Simulation summary

## Ca6S5 (C2/m)
PET-MAD-S 1.6+D3(BJ) (machine-learned potential) results
E_form: -2.29 eV/atom

## TaAuCu (P-6m2)
DFT-HSE06 results
E_form: -0.01 eV/atom

## BaSrSi8O18 (P312)
r2SCAN+D3(BJ)-ATM results
remark: doubtful: it includes the strain energy of another functional's geometry
E_form: -3.12 eV/atom

## AlAsGa2P2 (P-3m1)
DFT (LDA) results
remark: doubtful: it includes the strain energy of another functional's geometry
E_form: -0.15 eV/atom

## Ba3I2N4Sr (P1)
PET-OMat-S (machine-learned potential) results
E_form: -1.03 eV/atom

## AlInZr2 (Cmmm)
PBEsol+SOC results
remark: doubtful: it includes the strain energy of another functional's geometry
E_form: -0.40 eV/atom

## HgPb3STe3 (Amm2)
DFT-PBEsol results
E_form: -0.31 eV/atom

## Al3As3GaSb (P3m1)
vdW-DF3-opt1 results
remark: doubtful: it includes the strain energy of another functional's geometry
E_form: -0.34 eV/atom

## Mg2O3Zn (Cmcm)
AM05 results
remark: doubtful: it includes the strain energy of another functional's geometry
E_form: -2.30 eV/atom

## MgPbPAs (I212121)
DFT-r2SCAN results
E_form: -0.25 eV/atom

## Ba2CuHg (R3m)
DFT-PBEsol results
E_form: -0.24 eV/atom

## AgCdI3 (C2/m)
SevenNet-0+D3(BJ) (machine-learned potential) results
E_form: -0.68 eV/atom

## RuTa3 (Fm-3m)
r2SCAN+SOC results
E_form: -0.24 eV/atom

## Sc3HfTa2P6 (C2/m)
DFT-r2SCAN results
E_form: -1.31 eV/atom

## AuBaMg (P-6m2)
BLYP results
E_form: -0.71 eV/atom

## CoIr5 (P4/mmm)
DFT-HSE06 results
E_form: -0.02 eV/atom